Computed values

Q: What does MGGAC give for MgCdSSe(100) surface in Pmn21, #31 (10.4 Å film)?
A: The electron affinity χ is 3.38 eV.

Q: What does HSE06 hybrid DFT give for the (100) surface of K2CdSnS4 in C2 (17.7 Å film)?
A: The electron affinity χ is 3.50 eV.

Task: estimate the r2SCAN+SOC result for TlCuTiTe3(010) surface in P21/m, #11 (3.9 Å film).
Answer: electron affinity χ 4.42 eV

Task: estimate the WC result for InAlPAs(100) surface in Pmn21, #31 (4.1 Å film).
Answer: electron affinity χ 3.77 eV

Task: estimate the HISS result for Ge5S2SeTe2(010) surface in Cm, #8 (7.9 Å film).
Answer: electron affinity χ 4.27 eV

Task: estimate the HSE06 hybrid DFT result for Ca2Cr3O8(110) surface in C2/m, #12 (10.2 Å film) (remark: doubtful: the cells may be in different spin or electronic states, so their differences needn't come from the stated change).
Answer: electron affinity χ 4.67 eV

Task: estimate the HISS result for CoAs2O6(11-20) surface in P-31m, #162 (7.2 Å film) (remark: not the ground state).
Answer: electron affinity χ 4.75 eV

Task: estimate the HSE06 hybrid DFT result for GaAl4P2As3(11-20) surface in R3m, #160 (7.9 Å film).
Answer: electron affinity χ 4.06 eV

Task: estimate the rVV10 result for a sheet of CdI2 in P-3m1 (4 layers).
Answer: electron affinity χ 4.37 eV

Q: What does DFT-LDA give for the (010) surface of Pb4S3Se in P21/m (4.2 Å film)?
A: The electron affinity χ is 3.54 eV.

Q: What does TPSS give for a sheet of TeSe2 in R-3m (2 layers) (remark: doubtful: the reference from which the result counts may be unsound)?
A: The electron affinity χ is 5.16 eV.

Task: estimate the MS0 result for a 2D slab of InNbO3.
Answer: electron affinity χ 3.07 eV